Calculated properties

formula, space group, system, theory, remark, VBM depth below vacuum [eV]
monoclinic MoS6WZr, Cm, "2D slab, 1L nanosheet", r2SCAN+D3(BJ), -, 6.3
tetragonal BaFMgP(101) surface, P4/nmm, t_film = 7.8 Å, HISS+SOC, -, 4.9
AsP5, -, "neutral V_P center (site 4 of 5) in a sheet, 30 atoms per supercell", LAK, doubtful, 5.5
MgSnSi2O6, R3, "sheet, 1 layer", PBEsol+D3(BJ), doubtful, 4.6